DFT results

Task: estimate the transition-state theory on optB88-vdW//r2SCAN+rVV10 result for the reaction [C2H3O2]* + RuCpEt(CO)2 → [C2H3O2]Ru(C5H5)Et(CO)* + CO (RuCpEt(CO)2 = dicarbonyl(cyclopentadienyl)(ethyl)ruthenium) at a full inhibitor layer of acetic acid (bound by AcOH + NH2* → C2H3O2* + NH3; 4.3 per nm²) on amorphous Si3N4 with 4.3 NH2 and 4.3 NH per nm² (1.16 nm² cell, gas at 10 Pa) (remark: not checked against measurements; from a constrained structure, not a true saddle; its edge-sharing tetrahedra may be unusually reactive; one patch of a glass that a learned potential made; the slab has a lower form; with estimated vibrations).
Answer: log k (base 10, k in s⁻¹) for the surface reaction from the adsorbed state at 250 °C -10.5

Q: What does transition-state theory on optB88-vdW//r2SCAN+rVV10 give for the reaction [C2H3O2]* + HfCl4 → Cl* + [C2H3O2]HfCl3 at a full inhibitor layer of acetic acid (bound by AcOH + OH* → C2H3O2* + H2O; 3.4 per nm²) on amorphous SiO2 with 4.1 OH per nm² (1.45 nm² cell, gas at 10 Pa) (remark: not checked against measurements; an unconfirmed saddle; one patch of a glass that a learned potential made; the slab has a lower form; with estimated vibrations)?
A: The log k (base 10, k in s⁻¹) for the surface reaction from the adsorbed state at 250 °C is 0.5.

Q: What does transition-state theory on rev-vdW-DF2//r2SCAN+rVV10 give for the reaction O-H* + Hf(NMe2)4 → O-Hf(NMe2)3* + HNMe2 (Hf(NMe2)4 = tetrakis(dimethylamido)hafnium) at a full inhibitor layer of aniline (bound by aniline + OH* → C6H6N* + H2O; 4.5 per nm²), less one molecule per cell, on non-crystalline Al<sub>2</sub>O<sub>3</sub> with 7.2 surface OH groups per square nanometer (surface cell area 1.11 nm², p = 10 Pa) (remark: not checked against measurements; from a constrained structure, not a true saddle; one patch of a glass that a learned potential made; the slab has a lower form; with estimated vibrations)?
A: The log k (base 10, k in s⁻¹) for the surface reaction from the adsorbed state at 250 °C is -36.2.

Task: estimate the transition-state theory on HSE06-D3(BJ)//r2SCAN+rVV10 result for the reaction O-[C4H12NSi]* + HfCp(OMe)3 → O-Hf(C5H5)(OMe)2* + [C4H12NSi]OMe (HfCp(OMe)3 = (cyclopentadienyl)trimethoxohafnium) at a full inhibitor layer of bis(dimethylamino)dimethylsilane (bound by SiMe2(NMe2)2 + H* → SiC4H12N* + C2H7N; 1.7 per nm²), less one molecule per cell, on amorphous HfO2 with 6.7 OH per nm² (1.19 nm² cell, gas at 10 Pa) (remark: not checked against measurements; one patch of a glass that a learned potential made; with estimated vibrations).
Answer: log k (base 10, k in s⁻¹) for the surface reaction from the adsorbed state at 250 °C -7.0